Calculations on Zr2GeN (P63/mmc) with DFT-r2SCAN yield an avg. Bader charge (Zr) of 1.60 e, an avg. Bader charge (Ge) of -1.23 e and an avg. Bader charge (N) of -1.97 e.

With r2SCAN+rVV10, we obtain for CsRbAuCl (R3m) an avg. Bader charge (Cs) of 0.81 e, an avg. Bader charge (Rb) of 0.82 e, an avg. Bader charge (Au) of -0.78 e and an avg. Bader charge (Cl) of -0.85 e.

Calculations on orthorhombic Y2Rh2Ga (No. 71) with DFT-r2SCAN yield an avg. Bader charge (Y) of 1.64 e, an avg. Bader charge (Rh) of -1.55 e and an avg. Bader charge (Ga) of -0.17 e.

Calculations on trigonal PdPtSb2 (No. 164) with DFT-r2SCAN yield an avg. Bader charge (Pd) of -0.31 e, an avg. Bader charge (Pt) of -0.80 e and an avg. Bader charge (Sb) of 0.56 e.

Calculations on trigonal Cs2Bi2Ga2O7 (No. 164) with DFT-r2SCAN yield an avg. Bader charge (Cs) of 0.87 e, an avg. Bader charge (Bi) of 1.72 e, an avg. Bader charge (Ga) of 1.94 e and an avg. Bader charge (O) of -1.29 e.

With DFT-r2SCAN, we obtain for orthorhombic GaAl14Si (No. 38) an avg. Bader charge (Ga) of -0.71 e, an avg. Bader charge (Al) of 0.15 e and an avg. Bader charge (Si) of -1.40 e.

Calculations on trigonal CaPdUO6 (No. 163) with DFT-r2SCAN yield an avg. Bader charge (Ca) of 1.66 e, an avg. Bader charge (Pd) of 1.49 e, an avg. Bader charge (U) of 2.96 e and an avg. Bader charge (O) of -1.02 e.

With DFT-r2SCAN, we obtain for monoclinic Y6Ir2O (No. 14) an avg. Bader charge (Y) of 1.34 e, an avg. Bader charge (Ir) of -3.24 e and an avg. Bader charge (O) of -1.55 e.

Calculations on tetragonal Y2AgAl8 (No. 123) with DFT-r2SCAN yield an avg. Bader charge (Y) of 1.27 e, an avg. Bader charge (Ag) of -2.75 e and an avg. Bader charge (Al) of 0.03 e.

Calculations on triclinic C3H6N14O2 (No. 2) with r2SCAN+rVV10 yield an avg. Bader charge (C) of 1.30 e, an avg. Bader charge (H) of 0.53 e, an avg. Bader charge (O) of -0.66 e and an avg. Bader charge (N) of -0.41 e.

Calculations on cubic LaYPdAu (No. 216) with DFT-r2SCAN yield an avg. Bader charge (La) of 1.44 e, an avg. Bader charge (Y) of 1.68 e, an avg. Bader charge (Pd) of -1.49 e and an avg. Bader charge (Au) of -1.63 e.

With r2SCAN+rVV10, we obtain for monoclinic AgPb5Br12 (No. 12) an avg. Bader charge (Ag) of 0.68 e, an avg. Bader charge (Pb) of 1.18 e and an avg. Bader charge (Br) of -0.55 e.

Calculations on tetragonal Hf2FeCoIr2In2 (No. 115) with DFT-r2SCAN yield an avg. Bader charge (Hf) of 1.64 e, an avg. Bader charge (Fe) of -0.13 e, an avg. Bader charge (Co) of -0.28 e, an avg. Bader charge (Ir) of -1.81 e and an avg. Bader charge (In) of 0.38 e.

With DFT-r2SCAN, we obtain for brannerite-type CuV2O6 (C2/m) an avg. Bader charge (Cu) of 1.35 e, an avg. Bader charge (V) of 2.31 e and an avg. Bader charge (O) of -0.99 e.

With r2SCAN+rVV10, we obtain for orthorhombic C10H13Br2N (No. 43) an avg. Bader charge (C) of 0.08 e, an avg. Bader charge (H) of 0.06 e, an avg. Bader charge (N) of -1.27 e and an avg. Bader charge (Br) of -0.19 e.

With r2SCAN+rVV10, we obtain for tetragonal AcSbOSe2 (No. 129) an avg. Bader charge (Ac) of 2.17 e, an avg. Bader charge (Sb) of 1.00 e, an avg. Bader charge (O) of -1.43 e and an avg. Bader charge (Se) of -0.87 e.

With r2SCAN+rVV10, we obtain for NiMn2Se5 (Cmcm) an avg. Bader charge (Ni) of 0.38 e, an avg. Bader charge (Mn) of 1.11 e and an avg. Bader charge (Se) of -0.52 e.

Calculations on monoclinic Ca3Zn2Ge4 (No. 12) with DFT-r2SCAN yield an avg. Bader charge (Ca) of 1.36 e, an avg. Bader charge (Zn) of 0.03 e and an avg. Bader charge (Ge) of -1.04 e.

With DFT-r2SCAN, we obtain for hexagonal Mn3Al9Ge (No. 194) an avg. Bader charge (Mn) of -1.76 e, an avg. Bader charge (Al) of 0.73 e and an avg. Bader charge (Ge) of -1.31 e.

With DFT-r2SCAN, we obtain for tetragonal Ru2AlAs (No. 123) an avg. Bader charge (Ru) of -0.99 e, an avg. Bader charge (Al) of 2.05 e and an avg. Bader charge (As) of -0.08 e.

With r2SCAN+rVV10, we obtain for trigonal Sb2Te3 (No. 164) an avg. Bader charge (Sb) of 0.61 e and an avg. Bader charge (Te) of -0.41 e.

Calculations on monoclinic Li2V(AsO4)(CO3) (No. 11) with DFT-r2SCAN yield an avg. Bader charge (Li) of 0.93 e, an avg. Bader charge (V) of 1.96 e, an avg. Bader charge (C) of 2.35 e, an avg. Bader charge (As) of 2.85 e and an avg. Bader charge (O) of -1.29 e.

Calculations on rhombohedral Bi6SnTe10 (No. 166) with r2SCAN+rVV10 yield an avg. Bader charge (Bi) of 0.77 e, an avg. Bader charge (Sn) of 0.72 e and an avg. Bader charge (Te) of -0.53 e.

Calculations on cubic MnRh2Se4 (No. 227) with DFT-r2SCAN yield an avg. Bader charge (Mn) of 1.08 e, an avg. Bader charge (Rh) of 0.38 e and an avg. Bader charge (Se) of -0.46 e.

Calculations on monoclinic Sr3Al2Si4 (No. 12) with DFT-r2SCAN yield an avg. Bader charge (Sr) of 1.33 e, an avg. Bader charge (Al) of 1.62 e and an avg. Bader charge (Si) of -1.81 e.

With DFT-r2SCAN, we obtain for monoclinic Cu3SnSeS3 (No. 8) an avg. Bader charge (Cu) of 0.55 e, an avg. Bader charge (Sn) of 1.43 e, an avg. Bader charge (Se) of -0.64 e and an avg. Bader charge (S) of -0.82 e.

With DFT-r2SCAN, we obtain for tetragonal Y4AgGa3 (No. 123) an avg. Bader charge (Y) of 1.50 e, an avg. Bader charge (Ag) of -1.34 e and an avg. Bader charge (Ga) of -1.55 e.

Calculations on trigonal YHfIrO6 (No. 163) with DFT-r2SCAN yield an avg. Bader charge (Y) of 2.33 e, an avg. Bader charge (Hf) of 2.70 e, an avg. Bader charge (Ir) of 2.04 e and an avg. Bader charge (O) of -1.18 e.

With r2SCAN+rVV10, we obtain for tetragonal ordered PbTe0.8Se0.2 (No. 139) an avg. Bader charge (Pb) of 0.80 e, an avg. Bader charge (Te) of -0.76 e and an avg. Bader charge (Se) of -0.96 e.

With DFT-r2SCAN, we obtain for orthorhombic ordered SrAu3Sn0.5Si0.5 (No. 59) an avg. Bader charge (Sr) of 1.51 e, an avg. Bader charge (Au) of -0.76 e, an avg. Bader charge (Sn) of 0.54 e and an avg. Bader charge (Si) of 1.03 e.

Calculations on orthorhombic Ti4W2Ge5 (No. 72) with DFT-r2SCAN yield an avg. Bader charge (Ti) of 1.25 e, an avg. Bader charge (W) of 0.15 e and an avg. Bader charge (Ge) of -1.06 e.

With DFT-r2SCAN, we obtain for ScPdAs (P63mc) an avg. Bader charge (Sc) of 1.64 e, an avg. Bader charge (Pd) of -0.74 e and an avg. Bader charge (As) of -0.89 e.